HSE06 run on alpha-ThSi2-type LaSi2, cell and coordinates from the r²SCAN meta-GGA finished: ⟨v_F⟩ = 8.44 ×10⁵ m/s
r²SCAN run on cubic ReO3, cell and coordinates from the r²SCAN meta-GGA finished: ⟨v_F⟩ = 9.12 ×10⁵ m/s
r²SCAN run on yttrium nickel silicide YNiSi3 (Cmmm), structure optimized with r2SCAN, axes chosen so that b > c > a finished: ⟨v_F⟩ = 7.26 ×10⁵ m/s
LAK run on silver molybdenum selenide AgMo6Se8 (R-3), cell and coordinates from the r²SCAN meta-GGA finished: ⟨v_F⟩ = 1.58 ×10⁵ m/s
LAK run on Ba3Hg10In intermetallic (Immm), structure optimized with r2SCAN, axes chosen so that c > b > a finished: ⟨v_F⟩ = 5.09 ×10⁵ m/s
LAK run on Cu4Al (P213), r2SCAN structure finished: ⟨v_F⟩ = 5.55 ×10⁵ m/s
LAK run on Ni3Ti-type ZrPd3, cell and coordinates from the r²SCAN meta-GGA finished: ⟨v_F⟩ = 6.03 ×10⁵ m/s
r²SCAN run on Sr2Au6Ga3 intermetallic (R-3c), cell and coordinates from the r²SCAN meta-GGA finished: ⟨v_F⟩ = 6.32 ×10⁵ m/s
PBEsol run on Lu5In3 intermetallic (P63/mcm), cell and coordinates from the r²SCAN meta-GGA (remark: a lower, magnetic state may exist) finished: ⟨v_F⟩ = 1.90 ×10⁵ m/s
PBEsol run on lithium germanide LiGe (I41/a), cell and coordinates from the r²SCAN meta-GGA finished: ⟨v_F⟩ = 4.70 ×10⁵ m/s
HSE06 run on pašavaite (Pd3Pb2Te2), structure optimized with r2SCAN, axes chosen so that b > c > a finished: ⟨v_F⟩ = 7.55 ×10⁵ m/s
PBEsol run on hafnium copper germanide HfCuGe2 (P4/nmm), cell and coordinates from the r²SCAN meta-GGA finished: ⟨v_F⟩ = 6.25 ×10⁵ m/s
r2SCAN + spin-orbit coupling run on Hg2AsF6 (C2/m), structure optimized with r2SCAN, axes chosen so that b > c > a (remark: without dispersion, so weakly bound layers or chains may lie too far apart) finished: ⟨v_F⟩ = 12.6 ×10⁵ m/s
r²SCAN run on Ti3Ni4 intermetallic (R-3), cell and coordinates from the r²SCAN meta-GGA finished: ⟨v_F⟩ = 2.25 ×10⁵ m/s
r²SCAN run on delta′-Ti2N, cell and coordinates from the r²SCAN meta-GGA finished: ⟨v_F⟩ = 3.47 ×10⁵ m/s
LAK run on ZrAu3 (Pmmn), r2SCAN structure, axes a < c < b finished: ⟨v_F⟩ = 5.40 ×10⁵ m/s
HSE06 run on CaSn intermetallic (Cmcm), DFT-r2SCAN optimised structure, c_0 < a_0 < b_0 finished: ⟨v_F⟩ = 6.32 ×10⁵ m/s
PBEsol run on PdGa (P213), r2SCAN structure finished: ⟨v_F⟩ = 6.79 ×10⁵ m/s
PBEsol run on γ-MoNi3, structure optimized with r2SCAN, axes chosen so that b > c > a finished: ⟨v_F⟩ = 3.04 ×10⁵ m/s
HSE06 run on SrRh2P2 (I4/mmm), r2SCAN structure finished: ⟨v_F⟩ = 6.76 ×10⁵ m/s
PBEsol run on Zr5Ni4Al intermetallic (P4/m), cell and coordinates from the r²SCAN meta-GGA finished: ⟨v_F⟩ = 2.76 ×10⁵ m/s
HSE06 run on YPb3 intermetallic (Pm-3m), cell and coordinates from the r²SCAN meta-GGA finished: ⟨v_F⟩ = 10.9 ×10⁵ m/s
LAK run on ScAg2In intermetallic (Fm-3m), cell and coordinates from the r²SCAN meta-GGA finished: ⟨v_F⟩ = 6.66 ×10⁵ m/s
r²SCAN run on epsilon-Au3In, structure optimized with r2SCAN, axes chosen so that b > c > a finished: ⟨v_F⟩ = 13.3 ×10⁵ m/s
r²SCAN run on strontium copper silicide SrCu2Si2 (I4/mmm), cell and coordinates from the r²SCAN meta-GGA finished: ⟨v_F⟩ = 8.64 ×10⁵ m/s
r²SCAN run on HfGa intermetallic (Pbcm), crystal structure from r²SCAN, lattice constants ordered c < b < a finished: ⟨v_F⟩ = 3.29 ×10⁵ m/s
r²SCAN run on yttrium rhenium boride YReB4 (Pbam), DFT-r2SCAN optimised structure, c_0 < a_0 < b_0 finished: ⟨v_F⟩ = 3.38 ×10⁵ m/s
PBEsol run on lithium silicide Li2Si (R-3m), cell and coordinates from the r²SCAN meta-GGA finished: ⟨v_F⟩ = 7.75 ×10⁵ m/s
r²SCAN run on half-Heusler MgPdSb (F-43m), r2SCAN structure finished: ⟨v_F⟩ = 9.18 ×10⁵ m/s
r²SCAN run on AgCd (Pm-3m), r2SCAN structure (remark: the lattice has imaginary phonons at 295 K in one or more functionals) finished: ⟨v_F⟩ = 16.0 ×10⁵ m/s
LAK run on NiAs-type IrSn, cell and coordinates from the r²SCAN meta-GGA finished: ⟨v_F⟩ = 9.65 ×10⁵ m/s
r2SCAN + spin-orbit coupling run on YCu intermetallic (Pm-3m), cell and coordinates from the r²SCAN meta-GGA finished: ⟨v_F⟩ = 6.58 ×10⁵ m/s